single Hf atom on freestanding monolayer h-BN with a tetravacancy (one B and its three nearest neighbours missing) / HSE06+rVV10 on r2SCAN+rVV10 geometries (remark: the same calculation in r2SCAN+rVV10 missed its lab check) / binding energy at the most stable site, relative to the free atom (positive = bound): 3.53 eV / lowest-energy-site energy with respect to an adatom on the pristine monolayer: -2.75 eV
(101)-oriented alpha-cristobalite SiO2 with 4.9 Q3 Si-OH surface sites per nm², band of the bend of OH bonded to Si (mixed with the motion of the slab's own bonds; Si-O stretch of OH bonded to Si; the higher in wavenumber of 2 such; 3 modes per cell) at the reacting site before the step O-H* + HfCl4 → O-HfCl3* + HCl, 1.6 nm² cell / rev-vdW-DF2 (remark: such values missed their lab check in r2SCAN+rVV10) / intensity-weighted band centre (harmonic): 976 cm-1